Simulation summary

When Fd-3m TiW(111) [bcc (111)] deposited on P21/m In6S7(001) is calculated with r2SCAN+rVV10 (remark: this method failed a lab check: work of separation), the work of interfacial separation is 3.28 J/m².

We ran r2SCAN+rVV10 on Mo(110)/X1 oxyorthosilicate-structured La2SiO5(−101) (remark: this method failed a lab check: a work of adhesion's change between two substrates) and found that its work of separation (WoS) is 1.31 J/m², its adhesion work (no more than twice the surface energy of the metal) is 1.31 J/m² and its contact angle θ is 128 degrees.

When P63/mmc V2GaC(0001) deposited on Fm-3m Cu(110), lattice match 2 is calculated with r2SCAN+rVV10, the work of interfacial separation is 4.08 J/m², the shortest interatomic distance across the interface is 2.43 angstrom and the work function difference (V2GaC minus Cu) is 0.357 eV.

When R-3c Ba3W2O9(11-23) deposited on Fd-3m Si(110) is calculated with r2SCAN+rVV10, the work of interfacial separation is 1.27 J/m², the shortest interatomic distance across the interface is 1.68 angstrom and the dipole-induced potential shift at the interface is -2.22 eV.